Relaxed structures from a DFT study of SiN(CH3)2 adsorbed on Ru/Si-terminated CsCl-type RuSi(110) precovered with 14.4 Si per nm²

They can include metastable forms and reference structures, such as a clean host or a free molecule. Learned potentials proposed many of the starting structures, and made any amorphous part.

A slab (C2H6NRu32Si47), relaxed in rev-vdW-DF2 with the first 32 atoms held:
88
Lattice="10.1525 0 0 -3.3842 9.5719 0 0 0 25" pbc="T T F"
Ru 0.846 1.196 6
Si 3.384 1.196 6
Ru 5.922 1.196 6
Si 8.46 1.196 6
Si 0 3.59 6
Ru 2.538 3.59 6
Si 5.076 3.59 6
Ru 7.614 3.59 6
Ru -0.846 5.982 6
Si 1.692 5.982 6
Ru 4.23 5.982 6
Si 6.768 5.982 6
Si -1.692 8.375 6
Ru 0.846 8.375 6
Si 3.384 8.375 6
Ru 5.922 8.375 6
Si 0 0 8.072
Ru 2.538 0 8.072
Si 5.076 0 8.072
Ru 7.614 0 8.072
Ru -0.846 2.393 8.072
Si 1.692 2.393 8.072
Ru 4.23 2.393 8.072
Si 6.768 2.393 8.072
Si -1.692 4.786 8.072
Ru 0.846 4.786 8.072
Si 3.384 4.786 8.072
Ru 5.922 4.786 8.072
Ru -2.538 7.179 8.072
Si 0 7.179 8.072
Ru 2.538 7.179 8.072
Si 5.076 7.179 8.072
Si -0.015 3.546 10.141
Ru 2.546 3.591 10.138
Si 5.091 3.616 10.138
Ru 7.607 3.573 10.114
Ru -0.854 5.982 10.137
Si 6.797 6.018 10.115
Si -1.666 8.409 10.134
Ru 0.83 8.379 10.132
Ru 5.926 8.371 10.128
Ru 0.837 1.196 10.15
Si 3.401 1.237 10.154
Ru 5.912 1.187 10.178
Si 8.433 1.153 10.162
Si 1.663 5.949 10.165
Ru 4.235 5.987 10.162
Si 3.364 8.328 10.181
Si -1.644 4.74 12.103
Si 10.112 0.02 12.174
Ru 2.673 0.172 12.219
Ru 9.173 2.262 12.218
Si 1.693 2.392 12.186
Si 6.74 2.438 12.155
Ru 0.755 4.633 12.195
Si 3.422 4.844 12.222
Ru 6.068 4.923 12.199
Ru 2.371 7.054 12.216
Si -0.031 7.182 12.212
Si 5.159 7.161 12.199
Ru -2.432 7.369 12.231
Ru 4.176 9.381 12.243
Si 1.738 9.49 12.182
Ru 4.297 2.593 12.265
Si 4.096 0.937 14.195
Si 7.418 5.767 14.23
Si -2.116 8.943 14.269
Si -0.008 1.458 14.433
Si 7.835 2.051 14.406
Si 6.121 3.776 14.43
Si -0.358 5.217 14.398
Si 6.412 0.221 14.467
Si 1.213 3.447 14.479
Si 3.701 3.556 14.516
Si 3.061 6.051 14.464
Si 0.974 7.162 14.545
Si 4.419 7.938 14.457
Si 6.535 7.563 15.445
Si -0.181 8.954 15.765
N 6.501 7.474 17.167
H 7.729 5.766 17.28
H 5.25 9.165 17.324
C 7.292 6.53 17.94
C 5.85 8.502 17.966
H -2.036 7.035 18.476
H 6.589 9.124 18.505
H 6.659 6.017 18.687
H 5.176 8.045 18.713

A slab (C2H6NRu32Si47), relaxed in rev-vdW-DF2 with the first 32 atoms held:
88
Lattice="10.1525 0 0 -3.3842 9.5719 0 0 0 25" pbc="T T F"
Ru 0.846 1.196 6
Si 3.384 1.196 6
Ru 5.922 1.196 6
Si 8.46 1.196 6
Si 0 3.59 6
Ru 2.538 3.59 6
Si 5.076 3.59 6
Ru 7.614 3.59 6
Ru -0.846 5.982 6
Si 1.692 5.982 6
Ru 4.23 5.982 6
Si 6.768 5.982 6
Si -1.692 8.375 6
Ru 0.846 8.375 6
Si 3.384 8.375 6
Ru 5.922 8.375 6
Si 0 0 8.072
Ru 2.538 0 8.072
Si 5.076 0 8.072
Ru 7.614 0 8.072
Ru -0.846 2.393 8.072
Si 1.692 2.393 8.072
Ru 4.23 2.393 8.072
Si 6.768 2.393 8.072
Si -1.692 4.786 8.072
Ru 0.846 4.786 8.072
Si 3.384 4.786 8.072
Ru 5.922 4.786 8.072
Ru -2.538 7.179 8.072
Si 0 7.179 8.072
Ru 2.538 7.179 8.072
Si 5.076 7.179 8.072
Ru 0.83 1.214 10.095
Si 3.404 1.227 10.101
Ru 5.919 1.181 10.137
Ru 7.609 3.584 10.135
Ru 0.856 8.344 10.114
Si -1.687 8.398 10.137
Ru 5.925 8.361 10.128
Si 8.444 1.163 10.156
Si -0.011 3.563 10.171
Ru 2.549 3.593 10.152
Si 5.098 3.616 10.181
Ru -0.861 5.969 10.168
Si 1.667 5.96 10.184
Ru 4.217 5.984 10.176
Si 6.781 6.009 10.193
Si 3.359 8.338 10.176
Si -0.002 0.037 12.139
Ru 2.587 0.104 12.076
Si 5.081 0.006 12.227
Ru 9.263 2.299 12.196
Si 1.722 2.395 12.227
Ru 4.294 2.446 12.231
Si 6.801 2.363 12.153
Ru 0.796 4.678 12.248
Si -1.692 4.803 12.228
Si 3.359 4.801 12.215
Ru 5.987 4.838 12.234
Si 5.078 7.149 12.242
Si -0.03 7.229 12.183
Ru 4.182 9.441 12.22
Ru 2.423 7.103 12.267
Ru -2.506 7.33 12.268
Si 4.663 3.667 14.309
Si 0.136 1.642 14.431
Si -0.432 9.29 14.449
Si 6.779 0.596 14.482
Si 8.143 2.48 14.464
Si -0.183 5.51 14.457
Si 1.056 7.49 14.515
Si 4.891 8.416 14.549
Si -2.798 8.74 14.53
Si 4.561 1.355 14.558
Si 1.229 3.717 14.574
Si 6.804 4.378 14.61
Si 7.832 6.399 14.58
Si 3.222 6.785 14.587
Si 3.099 4.697 15.594
H 4.365 2.839 17.327
N 3.354 4.688 17.304
H 2.374 6.536 17.581
C 3.814 3.503 18.009
C 2.675 5.65 18.16
H 2.975 2.927 18.448
H 1.767 5.221 18.629
H 4.493 3.79 18.832
H 3.35 5.982 18.969

A slab (C2H6NRu32Si47), relaxed in rev-vdW-DF2 with the first 32 atoms held:
88
Lattice="10.1525 0 0 -3.3842 9.5719 0 0 0 25" pbc="T T F"
Ru 0.846 1.196 6
Si 3.384 1.196 6
Ru 5.922 1.196 6
Si 8.46 1.196 6
Si 0 3.59 6
Ru 2.538 3.59 6
Si 5.076 3.59 6
Ru 7.614 3.59 6
Ru -0.846 5.982 6
Si 1.692 5.982 6
Ru 4.23 5.982 6
Si 6.768 5.982 6
Si -1.692 8.375 6
Ru 0.846 8.375 6
Si 3.384 8.375 6
Ru 5.922 8.375 6
Si 0 0 8.072
Ru 2.538 0 8.072
Si 5.076 0 8.072
Ru 7.614 0 8.072
Ru -0.846 2.393 8.072
Si 1.692 2.393 8.072
Ru 4.23 2.393 8.072
Si 6.768 2.393 8.072
Si -1.692 4.786 8.072
Ru 0.846 4.786 8.072
Si 3.384 4.786 8.072
Ru 5.922 4.786 8.072
Ru -2.538 7.179 8.072
Si 0 7.179 8.072
Ru 2.538 7.179 8.072
Si 5.076 7.179 8.072
Si -0.015 3.546 10.14
Ru 2.546 3.591 10.138
Si 5.091 3.616 10.138
Ru 7.607 3.573 10.114
Ru -0.854 5.982 10.137
Si 6.798 6.018 10.115
Si -1.666 8.409 10.134
Ru 0.83 8.379 10.132
Ru 5.925 8.371 10.128
Ru 0.837 1.196 10.15
Si 3.402 1.237 10.153
Ru 5.912 1.187 10.178
Si 8.433 1.153 10.161
Si 1.663 5.949 10.166
Ru 4.236 5.987 10.163
Si 3.364 8.328 10.181
Si -1.644 4.741 12.102
Si 10.113 0.02 12.173
Ru 2.673 0.173 12.218
Ru 9.173 2.263 12.217
Si 1.692 2.392 12.186
Si 6.74 2.438 12.154
Ru 0.756 4.633 12.195
Si 3.422 4.844 12.222
Ru 6.069 4.924 12.2
Ru 2.372 7.054 12.216
Si -0.031 7.183 12.213
Si 5.159 7.161 12.2
Ru -2.432 7.369 12.23
Ru 4.176 9.382 12.243
Si 1.739 9.49 12.182
Ru 4.297 2.594 12.266
Si 4.095 0.936 14.195
Si 7.418 5.763 14.23
Si -2.114 8.947 14.268
Si -0.008 1.459 14.432
Si 7.834 2.048 14.405
Si 6.119 3.772 14.428
Si -0.357 5.218 14.397
Si 6.412 0.219 14.467
Si 1.213 3.448 14.479
Si 3.699 3.557 14.517
Si 3.061 6.052 14.465
Si 0.974 7.164 14.546
Si 4.421 7.937 14.459
Si 6.541 7.562 15.441
Si -0.182 8.955 15.77
N 6.518 7.48 17.164
H 7.674 5.723 17.281
H 5.343 9.224 17.316
C 7.278 6.511 17.937
C 5.923 8.545 17.958
H -2.022 6.987 18.458
H 6.697 9.141 18.478
H 6.634 6.034 18.698
H 5.242 8.126 18.721

A slab (C2H6NRu32Si47), relaxed in rev-vdW-DF2 with the first 32 atoms held:
88
Lattice="10.1525 0 0 -3.3842 9.5719 0 0 0 25" pbc="T T F"
Ru 0.846 1.196 6
Si 3.384 1.196 6
Ru 5.922 1.196 6
Si 8.46 1.196 6
Si 0 3.59 6
Ru 2.538 3.59 6
Si 5.076 3.59 6
Ru 7.614 3.59 6
Ru -0.846 5.982 6
Si 1.692 5.982 6
Ru 4.23 5.982 6
Si 6.768 5.982 6
Si -1.692 8.375 6
Ru 0.846 8.375 6
Si 3.384 8.375 6
Ru 5.922 8.375 6
Si 0 0 8.072
Ru 2.538 0 8.072
Si 5.076 0 8.072
Ru 7.614 0 8.072
Ru -0.846 2.393 8.072
Si 1.692 2.393 8.072
Ru 4.23 2.393 8.072
Si 6.768 2.393 8.072
Si -1.692 4.786 8.072
Ru 0.846 4.786 8.072
Si 3.384 4.786 8.072
Ru 5.922 4.786 8.072
Ru -2.538 7.179 8.072
Si 0 7.179 8.072
Ru 2.538 7.179 8.072
Si 5.076 7.179 8.072
Ru 2.539 3.576 10.128
Si 5.08 3.611 10.137
Ru 7.625 3.556 10.117
Ru -0.844 5.963 10.131
Ru 4.213 6 10.095
Si 6.789 6.013 10.101
Ru 0.843 8.369 10.134
Ru 0.831 1.199 10.177
Si 3.396 1.224 10.191
Ru 5.909 1.183 10.171
Si 8.436 1.177 10.188
Si -0.025 3.553 10.178
Si 1.677 5.951 10.156
Si -1.67 8.401 10.176
Si 3.374 8.351 10.174
Ru 5.93 8.381 10.152
Si 3.381 4.823 12.14
Ru 5.967 4.888 12.073
Ru 2.601 0.046 12.228
Si 5.075 0.017 12.228
Si 10.126 0.014 12.217
Si 1.692 2.363 12.243
Si 6.74 2.442 12.189
Ru 0.797 4.66 12.222
Si -1.689 4.792 12.229
Si 0.034 7.145 12.152
Ru 2.497 7.089 12.202
Ru -2.469 7.216 12.212
Si 5.105 7.181 12.226
Ru 9.196 2.32 12.278
Ru 4.258 2.542 12.267
Ru 4.182 9.468 12.257
Si -2.131 8.489 14.273
Si 6.346 4.525 14.445
Si 3.516 6.435 14.444
Si 6.581 0.75 14.464
Si 7.827 2.723 14.532
Si 1.514 3.656 14.547
Si 3.981 3.962 14.53
Si 0.008 5.401 14.483
Si 1.373 7.284 14.469
Si 4.44 1.622 14.581
Si -0.157 2.033 14.609
Si 7.944 6.175 14.564
Si 4.587 8.516 14.577
Si 0.019 9.176 14.605
Si 6.44 9.504 15.577
N 6.603 9.393 17.298
H 5.581 7.551 17.421
H 0.906 1.627 17.492
H 1.817 0.183 18.021
C 0.811 0.651 17.99
H 7.275 7.479 17.986
C 6.364 8.113 17.952
H 0.486 0.826 19.031
H 6.025 8.278 18.99

A slab (C2H6NRu32Si47), relaxed in rev-vdW-DF2 with the first 32 atoms held:
88
Lattice="10.1525 0 0 -3.3842 9.5719 0 0 0 25" pbc="T T F"
Ru 0.846 1.196 6
Si 3.384 1.196 6
Ru 5.922 1.196 6
Si 8.46 1.196 6
Si 0 3.59 6
Ru 2.538 3.59 6
Si 5.076 3.59 6
Ru 7.614 3.59 6
Ru -0.846 5.982 6
Si 1.692 5.982 6
Ru 4.23 5.982 6
Si 6.768 5.982 6
Si -1.692 8.375 6
Ru 0.846 8.375 6
Si 3.384 8.375 6
Ru 5.922 8.375 6
Si 0 0 8.072
Ru 2.538 0 8.072
Si 5.076 0 8.072
Ru 7.614 0 8.072
Ru -0.846 2.393 8.072
Si 1.692 2.393 8.072
Ru 4.23 2.393 8.072
Si 6.768 2.393 8.072
Si -1.692 4.786 8.072
Ru 0.846 4.786 8.072
Si 3.384 4.786 8.072
Ru 5.922 4.786 8.072
Ru -2.538 7.179 8.072
Si 0 7.179 8.072
Ru 2.538 7.179 8.072
Si 5.076 7.179 8.072
Si 5.076 3.584 10.115
Ru 7.614 3.586 10.119
Si 6.738 5.948 10.138
Ru -0.841 5.996 10.126
Si 1.733 6.035 10.136
Ru 4.216 5.959 10.122
Si -1.723 8.34 10.129
Ru 0.84 8.396 10.127
Ru 5.909 8.377 10.122
Ru 0.841 1.19 10.154
Si 3.359 1.159 10.183
Ru 5.873 1.235 10.212
Si 8.505 1.25 10.179
Ru 2.59 3.509 10.197
Si 0.041 3.636 10.167
Si 3.424 8.437 10.152
Si 5.065 0.009 12.148
Ru 1.007 4.936 12.15
Si 0.005 0.001 12.226
Ru 7.75 0.164 12.221
Si 1.634 2.342 12.214
Si 6.789 2.406 12.229
Ru -0.778 2.603 12.218
Ru 5.844 4.659 12.173
Si 3.434 4.757 12.195
Si 8.423 4.825 12.151
Si 5.06 7.149 12.159
Ru 7.491 7.07 12.194
Si 0.04 7.152 12.156
Ru 2.64 7.357 12.162
Ru -0.978 9.407 12.232
Ru 4.051 2.216 12.655
Si 0.048 5.845 14.348
Si -1.336 7.8 14.264
Si 3.623 0.111 14.365
Si 2.204 5.07 14.442
Si 3.828 6.745 14.39
Si 2.314 8.526 14.374
Si 7.042 0.864 14.499
Si 0.164 2.102 14.467
Si -1.298 3.928 14.467
Si 6.566 4.642 14.523
Si 6.367 7.09 14.453
Si 9.198 0.012 14.551
Si 2.461 2.781 14.651
Si 5.42 2.606 14.753
Si 3.769 1.634 16.121
H 1.367 9.112 17.649
N 3.525 1.25 17.775
H 2.256 2.892 18.127
C 4.134 0.077 18.384
C 2.685 2.033 18.664
H -0.022 8.95 18.755
H 1.849 1.425 19.058
H 4.781 0.358 19.236
H 3.261 2.418 19.526
